First-principles data

Ta3W2Pd (P4/mmm)
functional: DFT-r2SCAN
average atomic basin volume of tantalum from Bader analysis: 14.7 Å3
average atomic basin volume of tungsten from Bader analysis: 18.7 Å3
average atomic basin volume of palladium from Bader analysis: 19.1 Å3

CaTiPt2 (P4/mmm)
functional: DFT-r2SCAN
average atomic basin volume of calcium from Bader analysis: 13.2 Å3
average atomic basin volume of titanium from Bader analysis: 9.1 Å3
average atomic basin volume of platinum from Bader analysis: 25.7 Å3

Zn2Ga2O5 (R3m)
functional: DFT-r2SCAN
average atomic basin volume of zinc from Bader analysis: 10.1 Å3
average atomic basin volume of gallium from Bader analysis: 7.8 Å3
average atomic basin volume of oxygen from Bader analysis: 12.4 Å3

ZrTi2ZnC (P4/mmm)
functional: DFT-r2SCAN
average atomic basin volume of zirconium from Bader analysis: 15.1 Å3
average atomic basin volume of titanium from Bader analysis: 12.0 Å3
average atomic basin volume of zinc from Bader analysis: 24.8 Å3
average atomic basin volume of carbon from Bader analysis: 14.5 Å3